Computed values

Q: What does TM give for a neutral titanium-on-germanium antisite (next to 2 Ge and 8 Mo) in Ti2Mo8Ge3Si3 in P1 (supercell size: 32 atoms)?
A: The density of states within about 0.4 eV of the Fermi level is 0.614 states/eV per atom.

Task: estimate the DFT (PBEsol) result for Ti6CoNi5 in C2/m.
Answer: density of states within about 0.4 eV of the Fermi level 0.975 states/eV per atom

Task: estimate the DFT (PBEsol) result for a neutral nickel-on-platinum antisite in PtPdNi2Si2 in P4mm (supercell size: 24 atoms).
Answer: density of states within about 0.4 eV of the Fermi level 0.213 states/eV per atom

Q: What does DFT-LDA give for germanium incorporated on the gallium sublattice in Y2Ir3Ga in R-3m (1 out of 4)?
A: The density of states within about 0.4 eV of the Fermi level is 0.611 states/eV per atom.